First-principles data

Within DFT (PBEsol), cubic BeAlB [F-43m] is found to have a density of 2.58 g/cm³ and a states at Fermi level of 0.04 per eV per atom. tetragonal YMg<sub>2</sub>Ru<sub>2</sub> [I4/mmm] was studied in DFT (PBEsol), where its density equals 6.51 g/cm³ and its states at Fermi level equals 0.90 per eV per atom.